Calculated properties

Within r2SCAN+rVV10, BaPdPO6 (space group P312) is found to have a formation energy of -1.78 eV per atom.

Within PET-MAD-S 1.6 (machine-learned potential), InPdSn (space group P42/mmc) is found to have a formation energy of -0.45 eV per atom.

Y2Ag4Ga3Si (space group Amm2) was studied in r²SCAN, where its formation energy equals -0.42 eV per atom.

KHg2GaTe4 (space group I-42m) was studied in MACE-MPA-0 (machine-learned potential), where its formation energy equals -0.40 eV per atom.

Cu2Sc2Zn (space group Immm) was studied in MS-PBEl (remark: doubtful: it includes the strain energy of another functional's geometry), where its formation energy equals -0.31 eV per atom.

AsCTi2 (space group R3m) was studied in RPA@r2SCAN, where its formation energy equals -0.88 eV per atom.

ZrIr (space group Cmcm) was studied in GGA-PBEsol, where its formation energy equals -0.78 eV per atom.

Within r²SCAN, BaFMgSb (space group P4/nmm) is found to have a formation energy of -2.21 eV per atom.